At the r2SCAN+rVV10 level, orthorhombic PdCs2I2Br2 in Pmm2 shows an electric field gradient Vzz at I of 59.7 ×10²¹ V/m², an electric field gradient asymmetry η at the iodine nucleus of 0.17, an unsigned quadrupole coupling constant (QCC) of I of 992 MHz, a highest NQR transition frequency for I of 296 MHz, an electric field gradient Vzz at Br of 33.5 ×10²¹ V/m² and an electric field gradient asymmetry η at the bromine nucleus of 0.22.

At the r2SCAN+U+rVV10 level, trigonal Mn2PbCsCl8 in P-3 shows an electric field gradient Vzz at Cs of 3.52 ×10²¹ V/m², an electric field gradient asymmetry η at the cesium nucleus of 0.00, an unsigned quadrupole coupling constant (QCC) of Cs of 0.292 MHz, a highest NQR transition frequency for Cs of 0.063 MHz, an electric field gradient Vzz at Pb of -4.05 ×10²¹ V/m² and an electric field gradient asymmetry η at the lead nucleus of 0.00.

According to r²SCAN, MoMn2GeN in P4/mmm has an electric field gradient Vzz at Mo of -16.9 ×10²¹ V/m², an electric field gradient asymmetry η at the molybdenum nucleus of 0.00, an unsigned quadrupole coupling constant (QCC) of Mo of 8.98 MHz, a highest NQR transition frequency for Mo of 2.70 MHz, an electric field gradient Vzz at Mn of -6.59 ×10²¹ V/m² and an electric field gradient asymmetry η at the manganese nucleus of 0.91.

At the r2SCAN+U level, Ca2ZrMoO6 in P-1 shows an electric field gradient Vzz at Ca of -2.61 ×10²¹ V/m², an electric field gradient asymmetry η at the calcium nucleus of 0.46, an unsigned quadrupole coupling constant (QCC) of Ca of 2.58 MHz, a highest NQR transition frequency for Ca of 0.540 MHz, an electric field gradient Vzz at Zr of -4.38 ×10²¹ V/m² and an electric field gradient asymmetry η at the zirconium nucleus of 0.37.

At the r²SCAN level, tetragonal AuCu2Ni in P4/mmm shows an electric field gradient Vzz at Ni of -0.03 ×10²¹ V/m², an electric field gradient Vzz at Cu of -0.41 ×10²¹ V/m², an electric field gradient asymmetry η at the copper nucleus of 0.00, an unsigned quadrupole coupling constant (QCC) of Cu of 2.20 MHz and a highest NQR transition frequency for Cu of 1.10 MHz.

According to r2SCAN+rVV10, C2H12F6N2O6P2U2 in P-1 has an electric field gradient Vzz at P of -1.87 ×10²¹ V/m² and an electric field gradient asymmetry η at the phosphorus nucleus of 0.17.

At the r²SCAN level, tetragonal RhNi2Ti3 in P4/mmm shows an electric field gradient Vzz at Ni of 0.58 ×10²¹ V/m², an electric field gradient asymmetry η at the nickel nucleus of 0.00, an unsigned quadrupole coupling constant (QCC) of Ni of 2.28 MHz, a highest NQR transition frequency for Ni of 1.14 MHz, an electric field gradient Vzz at Rh of -2.32 ×10²¹ V/m² and an electric field gradient asymmetry η at the rhodium nucleus of 0.00.

According to r²SCAN, Ba2Ca3Al5Si5 in P-6m2 has an electric field gradient Vzz at Ba of -4.21 ×10²¹ V/m², an electric field gradient asymmetry η at the barium nucleus of 0.00, an unsigned quadrupole coupling constant (QCC) of Ba of 24.0 MHz and a highest NQR transition frequency for Ba of 12.0 MHz.